Compound; Theory; Remark; Result
amorphous Ge15As13Te72; r2SCAN+rVV10; a learned potential made the glass; "density ρ 5.397 g/cm^3; Young's modulus of elasticity 19.7 GPa; mean coordination 2.54; mean bond length 2.688 Å; formation energy E_f 0.0846 eV atom⁻¹"
amorphous Ti54Ca38Mo8; DFT (r2SCAN); a learned potential made the glass; "density ρ 3.048 g/cm^3; mean coordination 12.0; mean bond length 3.277 Å; formation energy E_f 0.258 eV atom⁻¹"
Sn0.75Hf0.25O2 glass; r2SCAN+rVV10; a learned potential made the glass; "density ρ 7.189 g/cm^3; Young's modulus of elasticity 127 GPa; avg. CN of cations 6.00; mean bond length 2.078 Å; formation energy E_f -2.22 eV atom⁻¹"
Zn0.4In0.39Al0.21O1.3 glass; DFT (r2SCAN); a learned potential made the glass; static relative permittivity 13.4
Si0.76Li0.24O1.64 glass; r2SCAN+rVV10; a learned potential made the glass; "density ρ 2.252 g/cm^3; Young's modulus of elasticity 58.6 GPa; avg. CN of cations 3.91; mean bond length 1.704 Å; formation energy E_f -2.89 eV atom⁻¹"
amorphous Sb37Ge29Se34; r2SCAN+rVV10; a learned potential made the glass; "density ρ 5.375 g/cm^3; Young's modulus of elasticity 32.4 GPa; mean coordination 3.03; mean bond length 2.633 Å; formation energy E_f -0.0282 eV atom⁻¹"
Al0.55Sr0.31Ti0.08Si0.06O1.42 glass; DFT (r2SCAN); a learned potential made the glass; calculated bandgap with tail states 3.44 eV
amorphous Ge25Sb11Ag9Te55; r2SCAN+rVV10; a learned potential made the glass; "density ρ 5.912 g/cm^3; Young's modulus of elasticity 27.8 GPa; mean coordination 3.21; mean bond length 2.790 Å; formation energy E_f 0.0406 eV atom⁻¹"
W0.5Cu0.25Hf0.1N0.15 glass; DFT (r2SCAN); a learned potential made the glass; "density ρ 14.78 g/cm^3; mean coordination 11.0; mean bond length 2.723 Å; formation energy E_f 0.0802 eV atom⁻¹"
amorphous Ga48Zn23In22Sn7 oxide; r2SCAN with HSE06's shift; a learned potential made the glass; index of refraction at 633 nm 1.979
Ge0.19As0.17Se0.64 glass; r2SCAN+rVV10; a learned potential made the glass; "density ρ 4.160 g/cm^3; Young's modulus of elasticity 13.2 GPa; mean coordination 2.54; mean bond length 2.397 Å; formation energy E_f -0.132 eV atom⁻¹"
amorphous Zr88Hf12 oxynitride with 16% N; r2SCAN+rVV10; a learned potential made the glass; "density ρ 6.051 g/cm^3; Young's modulus of elasticity 144 GPa; avg. CN of cations 6.37; mean bond length 2.140 Å; formation energy E_f -3.31 eV atom⁻¹"
Ga0.14Ge0.25Se0.116S0.494 glass; hybrid DFT (HSE06); a learned potential made the glass; calculated E_gap (excl. tail states) 2.74 eV
Sn0.72Si0.28O2 glass; r2SCAN+rVV10; a learned potential made the glass; "density ρ 5.171 g/cm^3; Young's modulus of elasticity 93.8 GPa; avg. CN of cations 5.20; mean bond length 1.966 Å; formation energy E_f -2.02 eV atom⁻¹"
BiPbTeOx glass (Bi:Pb:Te = 39:24:37); r2SCAN with HSE06's shift; a learned potential made the glass; "calculated optical band gap (Tauc) 3.27 eV; index of refraction at 633 nm 2.326"
silicon aluminum oxynitride glass (Al/(Si+Al) = 0.3, N/(N+O) = 0.32); r2SCAN with HSE06's shift; a learned potential made the glass; "calculated optical band gap (Tauc) 5.57 eV; index of refraction at 633 nm 1.713"
Ta0.89Y0.11O2.39 glass; r2SCAN with HSE06's shift; a learned potential made the glass; "calculated optical band gap (Tauc) 4.63 eV; index of refraction at 633 nm 2.092"
Al0.58Si0.37Hf0.05O1.71 glass; r2SCAN with HSE06's shift; a learned potential made the glass; "calculated optical band gap (Tauc) 6.03 eV; index of refraction at 633 nm 1.607"
Ga0.15Te0.85 glass; hybrid DFT (HSE06); a learned potential made the glass; calculated E_gap (excl. tail states) 1.15 eV
Hf0.69Nb0.31O2.16 glass; r2SCAN+rVV10; a learned potential made the glass; "density ρ 7.781 g/cm^3; Young's modulus of elasticity 131 GPa; avg. CN of cations 6.30; mean bond length 2.074 Å; formation energy E_f -3.42 eV atom⁻¹"
amorphous Sb39Ge21Te40; r2SCAN with HSE06's shift; "a learned potential made the glass; this method failed a lab check: Tauc gap, between like materials"; calculated optical band gap (Tauc) 0.314 eV
Nb0.67Ta0.33O2.5 glass; r2SCAN+rVV10; a learned potential made the glass; "avg. CN of cations 5.57; mean bond length 1.954 Å; formation energy E_f -2.89 eV atom⁻¹"
aluminum lanthanum oxynitride glass (La/(Al+La) = 0.21, N/(N+O) = 0.2); r2SCAN+rVV10; a learned potential made the glass; "density ρ 4.083 g/cm^3; Young's modulus of elasticity 136 GPa; avg. CN of cations 4.86; mean bond length 2.039 Å; formation energy E_f -2.92 eV atom⁻¹"
Si0.5Sr0.27Al0.23O1.61 glass; DFT (r2SCAN); a learned potential made the glass; static relative permittivity 7.34
glassy Co0.72Zr0.18B0.1; DFT (r2SCAN); a learned potential made the glass; "density ρ 8.098 g/cm^3; mean coordination 12.2; mean bond length 2.586 Å; formation energy E_f -0.0662 eV atom⁻¹"
Al0.4La0.34Hf0.26O1.63 glass; DFT (r2SCAN); a learned potential made the glass; static relative permittivity 16.5
Ge0.08Se0.36S0.56 glass; r2SCAN with HSE06's shift; "a learned potential made the glass; this method failed a lab check: Tauc gap, between like materials"; calculated optical band gap (Tauc) 2.02 eV
amorphous Hf30Ta29Al25Sc16 oxide; r2SCAN with HSE06's shift; a learned potential made the glass; "calculated optical band gap (Tauc) 4.97 eV; index of refraction at 633 nm 2.022"
Cu0.51Si0.1N0.39 glass; DFT (r2SCAN); a learned potential made the glass; "density ρ 5.576 g/cm^3; mean coordination 7.79; mean bond length 2.411 Å; formation energy E_f 0.121 eV atom⁻¹"
silicon boron oxynitride glass (B/(Si+B) = 0.05, N/(N+O) = 0.54); DFT (r2SCAN); a learned potential made the glass; static relative permittivity 6.49
Ta0.5Al0.22Bi0.21Ti0.07O2.04 glass; r2SCAN+rVV10; a learned potential made the glass; "density ρ 7.058 g/cm^3; Young's modulus of elasticity 91.7 GPa; avg. CN of cations 5.44; mean bond length 2.019 Å; formation energy E_f -2.80 eV atom⁻¹"
Ge0.18Si0.11As0.27Te0.361Se0.079 glass; r2SCAN+D3; a learned potential made the glass; energy of formation 0.0324 eV atom⁻¹